Computed values

tetragonal AlIn<sub>3</sub>Y<sub>4</sub> (P4/mmm) / r²SCAN / ω<sub>p</sub> 3.50 eV / √⟨v_F²⟩ 5.40 ×10⁵ m/s / resistivity–mean free path product (ρλ) 25.1 ×10⁻¹⁶ Ω m² / minimum unscreened plasma frequency 2.88 eV / ω<sub>p</sub>,max 3.77 eV / electrical resistivity times electron mean free path (ρ·λ) for transport along the best axis 21.4 ×10⁻¹⁶ Ω m²
tetragonal Al<sub>4</sub>Ni<sub>3</sub>Ru (P4/mmm) / r²SCAN / calculated energy gap 0.00 eV
tetragonal Co<sub>2</sub>CrZn<sub>2</sub> (I4/mmm) / r²SCAN / L* 80 / CIELAB a* (+ red, − green) 1 / b* -2 / C*<sub>ab</sub> 3
triclinic Bi<sub>4</sub>Cu<sub>2</sub>LaO<sub>12</sub>Sr<sub>3</sub> (P1) / r2SCAN+U+rVV10 / lanthanum electric field gradient (V<sub>zz</sub>) -9.13 ×10²¹ V/m² / electric field gradient asymmetry η at the lanthanum nucleus 0.22 / magnitude of e²qQ/h at the La site 45.5 MHz / La NQR frequency ν<sub>NQR</sub> (highest line) 9.70 MHz